With r²SCAN, we obtain for the (112) facet of tribarium silicate (Ba3SiO5) (space group I4/mcm) (remark: may be polar) a surface energy of 1.5 J/m².
With band alignment in G0W0 (on r2SCAN's bands), we obtain for the (110) facet of ordered Ga0.5Al0.5Sb (space group I-42d) an ionisation energy by G0W0 of 5.45 eV and an electron affinity by G0W0 at the most stable face of 3.90 eV.
Calculations on GeSe2Sr (space group Pmc21) with HSE yield a calculated least direct gap of 1.23 eV and a calculated band gap with spin-orbit coupling of 1.11 eV.
With r²SCAN, we obtain for Ruddlesden–Popper Ca3Mn2O7 (space group Cmc21) a lowest optical vibration at Γ of 120 cm⁻¹.
With r²SCAN, we obtain for scandium sesquioxide (Sc2O3) (space group R-3c) (spin polarization neglected) a density of 3.92 g/cm³ and a cohesive energy of 7.14 eV/atom. In the lab, Sc2O3 (Ia-3) shows a density of 3.88 g/cm³ and a cohesive energy of 7.07 eV per atom (heats of formation).
Calculations on the (21-30) facet of AgO2Y (space group P63/mmc) with r²SCAN yield a surface energy of 1.0 J/m².
With HSE, we obtain for AgBHg2Se4 (space group I-42m) a calculated least direct gap of 1.03 eV.
Calculations on SrCrTeO6 (space group C2) with r2SCAN+U yield a shear modulus of 46 GPa and a Young's modulus of 121 GPa.
Calculations on the (10-14) facet of diindium sulfide (In2S) (space group R-3m) with r2SCAN+rVV10 yield a work function of 3.8 eV.
Calculations on HgMg2Se3 (space group Cmc21) with r2SCAN+rVV10 yield an energy of formation of -1.0 eV per atom.
With revTPSS, we obtain for Co3OsTm2 (space group P63/mmc) a density of 13.17 g/cm³ and a states at Fermi level of 0.96 per eV per atom.
Calculations on MoCoB (space group Pnma) with GGA-PBEsol yield a shear modulus of 193 GPa and a Young's modulus of 486 GPa.
With r2SCAN+rVV10, we obtain for the (31-1) facet of AlGe2La2 (space group C2/c) a work function of 3.6 eV.
With r2SCAN+rVV10, we obtain for Bi24PdSb7S48 (space group P1) (remark: the magnetic order is undecided) a net moment of 0.0 μB per atom.
With derived from HSE06, and from the study of doping limits (r2SCAN+rVV10, against HSE06's band edges), we obtain for Ag2HgGeTeSe3 (space group Cm) a span between the two doping limits of 0.35 eV.
Calculations on F6MgRb4 (space group R-3c) with r2SCAN+rVV10 yield a net moment of 0.0 μB per atom.
With r²SCAN, we obtain for the (310) facet of Ag2Lu2Sn (space group P4/mbm) a work function of 3.9 eV.
Calculations on the (331) facet of Cd3NZr3 (space group Fd-3m) with r2SCAN+rVV10 yield a surface energy of 1.8 J/m².
With r2SCAN+rVV10, we obtain for the (20-1) facet of As2STe2 (space group C2/m) a surface energy of 0.3 J/m².
With r²SCAN, we obtain for Gd2PdGe2 (space group C2/m) (remark: the magnetic order is undecided) a largest atomic moment of 7.26 μB, a magnetisation of 0.00 T, a size of the spin polarisation at Fermi level of 0.00 % and a lead of parallel spins over the best other order of -1 meV per magnetic atom.
With r²SCAN, we obtain for LuRh3B2 (space group P6/mmm) a bulk modulus of 232 GPa.
With band alignment (HSE06, as a correction to r2SCAN+U+rVV10), we obtain for the (121) surface of GdCrO3 (space group Pnma) a barrier for electrons from GaAs by HSE06 at the most stable face of 1.65 eV, a barrier for holes from GaAs by HSE06 at the most stable face of 1.31 eV and a limiting barrier from GaAs by HSE06 of 1.31 eV.
With r²SCAN, we obtain for the (131) facet of orthorhombic chromium monoboride a surface energy of 3.2 J/m².
Calculations on sapphire (aluminum(III) oxide) with rev-vdW-DF2 yield an energy of formation of -3.2 eV per atom. In the lab, it shows a formation enthalpy of -3.46 eV/atom (α, 298 K).
With r²SCAN, we obtain for AlLaLi (space group Imma) a volume of 24 Å³ per atom.
Calculations on K4Bi2O5 (space group P-1) with r²SCAN yield a density of 4.79 g/cm³, an energy above competing phases of 3 meV/atom and a cohesive energy of 3.52 eV/atom.
Calculations on Zn8TeSe7 (space group F-43m) with r²SCAN yield a binding energy of a hydrogen-like donor of 19.1 meV, an orbital radius of a hydrogen-like donor of 38.6 Å and a static permittivity that screens a point charge of 9.7.
Calculations on Mg2SeS (space group P-4m2) with r2SCANh yield an energy of formation of -1.6 eV per atom.
Calculations on Ba2GeS2Te2 (space group P21/m) with r2SCAN+rVV10 yield a volume of 32 Å³ per atom.
With r²SCAN, we obtain for Au3Sr7 (space group P63mc) a shear modulus of 8 GPa and a Young's modulus of 22 GPa.
Calculations on the (331) facet of FeGeMn2 (space group F-43m) with r²SCAN yield a surface energy of 1.7 J/m².
Calculations on CoPdV6 (space group P4/mmm) with r²SCAN yield a net moment of 0.1 μB per atom.